| crystal | case | functional | remark | result |
|---|---|---|---|---|
| zinc-blende gallium arsenide | antisite Ga on the As sublattice (Ga_As), charge -1, spin 1/2, about C3v symmetry, nucleus: As with 4 Ga at 2.45 to 2.46 Å, 4.1 Å from the atom with the most spin, mean of 3 alike | DD-PBE0 on HSE06 geometries | - | arsenic-75 quadrupolar coupling constant CQ 15.6 MHz; site spin magnetisation (Voronoi-cell integration) 0.044 electrons |
| low quartz (silica) | C-As pair (C_Si–As_Si), charge 0, spin 1/2, about C1 symmetry, nucleus: As with 4 O at 1.73 to 1.90 Å, part of the defect and with the most spin | PBEsol on HSE06 geometries | this charge is never the stable one | arsenic-75 quadrupolar coupling constant CQ -77.3 MHz; site spin magnetisation (Voronoi-cell integration) 0.350 electrons |
| 4H-silicon carbide | vacancy-As pair (V_C–As_Si), 4H polytype, charge 0, spin 1/2, on the hexagonal site of Si and the quasi-cubic site of C, about Cs symmetry, nucleus: As with 3 C at 1.97 to 2.01 Å, part of the defect, 3.07 Å from the atom with the most spin | HSE06 hybrid DFT | - | arsenic-75 quadrupolar coupling constant CQ -173 MHz; quadrupolar asymmetry parameter ηQ 0.05; site spin magnetisation (Voronoi-cell integration) 0.037 electrons; atomic s spin population ρs (PAW sphere) 0.001 electrons; p-orbital spin population in the atom's PAW sphere -0.001 electrons; Nd↑ − Nd↓ in the atom's PAW sphere 0.007 electrons |
| beta-silicon nitride | As-for-Si substitution (As_Si), charge -2, spin 1/2, about C1 symmetry, nucleus: As with 2 N at 1.88 to 1.91 Å, part of the defect and with the most spin | HSE06 hybrid DFT | this charge is never the stable one; the sign means little, as η is near 1 | arsenic-75 quadrupolar coupling constant CQ 176 MHz; quadrupolar asymmetry parameter ηQ 0.96 |